crystal	case	theory	remark	result
silicon vacancy close to the interface between an Al2O3 overlayer and 4H-SiC(0001)	in 4H-SiC, 4.0 Å from C-face Al2O3/4H-SiC(000-1) interface 2, site coordinated by 4 C	hybrid DFT (HSE06)	one site in one model; the defect moves or rebonds away from this site; this method missed its lab check	C-13 A_iso for the atom with the most unpaired spin in the +1 charge state 122.7 MHz
silicon vacancy close to the interface between a SiO2 overlayer and 4H-SiC(11-20)	site coordinated to 4 C in the 4H-SiC layer, at a distance of 5.3 Å from interface 1	hybrid DFT (HSE06)	one site in one model; this method missed its lab check	C-13 A_iso for the atom with the most unpaired spin in the -3 charge state 123.7 MHz